When a 2D sheet of Bi5SbSe9 is calculated with PET-OMAD-S (machine-learned potential) (remark: doubtful: the cell and its end members may not have kept one structure), the mixing energy relative to isostructural Sb2Se3 and Bi2Se3 sheets is -1.682 meV atom⁻¹.